Calculated properties

According to optB86b-vdW, TbBr [R-3m, rhombohedral] has a density of 6.59 g/cm³ and an energy above competing phases of 56 meV/atom.
At the r²SCAN level, CuZnScTe3 [C2/m, monoclinic] shows a density of 5.77 g/cm³, an energy above competing phases of 24 meV/atom and a cohesive energy of 3.49 eV/atom.
At the r2SCAN+U+rVV10 level, Na2NiO2 [Cmc21, orthorhombic] shows a density of 3.96 g/cm³ and an energy above competing phases of -8 meV/atom.
At the r2SCAN+rVV10 level, Sr2As [R-3m, rhombohedral] shows a density of 3.25 g/cm³, a cohesive energy of 3.36 eV/atom and a states at Fermi level of 0.305 per eV per atom.
At the r2SCAN+rVV10 level, TaNb4C4 [I4/m, tetragonal] shows a density of 9.07 g/cm³, an energy above competing phases of 40 meV/atom, a cohesive energy of 8.05 eV/atom and a states at Fermi level of 0.34 per eV per atom.
At the r²SCAN level, ErFe4B [P6/mmm, hexagonal] shows a density of 8.62 g/cm³, an energy above competing phases of 19 meV/atom and a states at Fermi level of 0.37 per eV per atom.
At the r²SCAN level, Al2SiTe [I-42d, tetragonal] shows a density of 3.29 g/cm³, an energy above competing phases of 37 meV/atom and a cohesive energy of 3.73 eV/atom.
Experimentally, Co3N (hexagonal close-packed) has a density of 7.92 g/cm³. According to r²SCAN, ε-Co3N has a density of 8.19 g/cm³, an energy above competing phases of 174 meV/atom, a cohesive energy of 4.57 eV/atom and a states at Fermi level of 0.43 per eV per atom.
In the lab, PbPo (Fm-3m) shows a density of 9.6 g/cm³ (halite). At the r²SCAN level, PbPo [Fm-3m, cubic] shows a density of 9.33 g/cm³, an energy above competing phases of -159 meV/atom and a cohesive energy of 2.85 eV/atom.
At the r²SCAN level, CdAlBiTe [Pmn21, orthorhombic] shows a density of 5.90 g/cm³, an energy above competing phases of -1 meV/atom and a cohesive energy of 2.59 eV/atom.
According to r²SCAN, Pd2Te [Pnma, orthorhombic] has a density of 9.90 g/cm³, an energy above competing phases of 30 meV/atom, a cohesive energy of 3.80 eV/atom and a states at Fermi level of 0.49 per eV per atom.
According to GGA-PBEsol, HfTa2N [P4/nmm, tetragonal] has a density of 15.53 g/cm³, an energy above competing phases of 47 meV/atom and a states at Fermi level of 0.59 per eV per atom.